First-principles data

Formula & Space group & System & Functional & Median heat-carrier MFP [nm] & Median group velocity of heat-carrying phonons [km/s] & κ-weighted median phonon relaxation time [ps] \\
\hline
tetragonal Ca$_2$MgBiN & P4/mmm & at 600 K & r2SCAN meta-GGA & 4.4 & 2.5 & 3.2 \\